Computed values

reaction Rh(cod)Cp(g) + 69/2 O3(g) → Rh(s) + 13 CO2(g) + 69/2 O2(g) + 17/2 H2O(g), cod: 1,5-cyclooctadiene; RPBE//rev-vdW-DF2 (remark: this method missed its lab check, putting depositions too far uphill); E_elec(products) − E_elec(reactants): -122.10 eV; Gibbs free energy of reaction at 200 °C and 1 bar partial pressure of each gas: -135.92 eV; Gibbs free energy of reaction at 300 °C and 1 bar partial pressure of each gas: -138.93 eV; Gibbs free energy of reaction at 400 °C and 1 bar partial pressure of each gas: -141.86 eV
Fe solute at the Σ5(310)[001] STGB in bcc Mo, one solute atom per 0.78 nm²; RPBE (remark: only its sign in r2SCAN was checked against measurements); Rice-Wang change in cleavage work per impurity atom (negative when embrittling), impurity at its minimum-energy site on either cleaved surface: -0.52 eV
amorphous InGaZnO4 of low density (4.75 g/cm³), Zn atom (bonded to 3 O; 3.89 Å from the defect) at an O vacancy (charge 0; the missing O was bonded to 2 Ga and 1 Zn; nearest metals Ga at 2.1 Å, Ga at 2.4 Å, Zn at 2.6 Å, In at 3.6 Å and In at 3.6 Å); DFT-r2SCAN (remark: not checked against measurements; a learned potential made the glass; with the core hole its sign may differ); initial-state contribution to the Zn 1s binding energy shift from the average over Zn atoms in the defect-free film: 0.49 eV; change in the atom's initial-state Zn 1s binding energy on introducing the defect: 0.06 eV
clean Si(001)-2×1 with rebonded SB steps, reaction AsH2C(CH3)3(g) → AsHC(CH3)3* + H* (dissociative adsorption) at two neighbouring rebonded atoms at a step's foot (bare Si and bare Si), 4.73 nm² cell; rev-vdW-DF2//r²SCAN+rVV10 (remark: r2SCAN+rVV10 missed its lab check on barriers; other bonds change too; the steps were kept buckled, though a level form with spins is lower in some methods); forward reaction barrier from the adsorbed state: 0.21 eV
GaP (F-43m), coherent twin boundary on (111), a rotation twin, under 3% compressive strain along the plane's normal, counting the work against that constant stress; HSE06 on r²SCAN geometries; electron potential-energy step across the fault, towards the cation face: -0.001 eV
gaseous [InMe2(NEtMe)]2; PBE0-D3(BJ); μ: 0.31 D; highest occupied molecular orbital eigenvalue, ε_HOMO: -6.33 eV; theoretical HOMO-LUMO separation: 5.92 eV; ZPE correction to the electronic energy: 955.9 kJ mol⁻¹; S°(298 K): 697 J/(mol K); harmonic frequency of the strongest IR band: 713 1/cm
gas-phase electron–FeI(CO)2 collision process yielding the Fe(CO)2⁺ fragment ion, a neutral I atom and 2 free electrons; B2GP-PLYP-D3(BJ)//ωB97X-D3(BJ) (remark: not checked against measurements); 0 K thermochemical threshold energy: 9.27 eV
Ir(CF3C(O)CC(CF3)O) adspecies on (211)-oriented Ir; rev-vdW-DF2; nearest-neighbor distance from adsorbate Ir to surface Ir: 2.56 angstrom; shortest C-Ir distance (adsorbate C, surface Ir): 2.09 angstrom; shortest O-Ir distance (adsorbate O, surface Ir): 2.13 angstrom; d(Ir–O) in the adsorbate: 2.09 angstrom; d(O–C) in the adsorbate: 1.27 angstrom; r_max(C–C), adsorbate-internal bonds: 1.54 angstrom
In(NMe2)3 adsorbed on bare Cu(111), coverage 0.67 per nm², intact; r²SCAN+rVV10; Q_Bader(adsorbate), net: -0.12 e; work function change upon adsorption: -1.16 eV
interstitial hydrogen in amorphous In2O3, mean over sites; HISS (remark: a learned potential made the glass; not checked against measurements; some of its traps are shallow in r2SCAN, and may ionise in a larger cell); reaction energy ΔE for converting the hydride to OH beside two trapped electrons in the -1 charge state: -0.48 eV
amorphous In-Zn oxide (In:Zn = 1:3), Zn atom (with a share of the trapped electrons; neighbours O at 1.93 and 2.04 Å; nearest metal Zn at 2.48 Å; 2.03 Å from the defect) at an O vacancy holding one H (charge -1; as H on metal; the missing O was bonded to 1 In and 3 Zn; nearest metals Zn at 1.9 Å, Zn at 2.0 Å, Zn at 2.1 Å, In at 2.1 Å and Zn at 3.0 Å); r²SCAN ΔSCF (remark: not checked against measurements; a learned potential made the glass; it may ionize in a larger cell; metals trap two of the electrons, and in HSE06 such forms are almost never as stable as charge +1; without the cell's charged background, about 0.2 eV higher per unit of positive charge); Zn 2p core-level binding energy shift relative to the Zn average in the defect-free film: 0.44 eV
hydrogen interstitial (H_i) in amorphous In-Zn oxide with In:Zn = 1:2, 156-atom sample no. 3; DFT-HSE06 (remark: a learned potential made the glass; the activation energy is too high, to judge by measurements); minimax barrier for long-range diffusion starting at the lowest-energy site, charge state +1: 1.48 eV